Calculated properties

r2SCAN predicts that hexagonal MgNb₃Se₆ in P6₃22, hexagonal has a nearest-neighbour bond length d(Nb–Se) of 2.60 Å and a nearest-neighbour bond length d(Mg–Se) of 2.67 Å.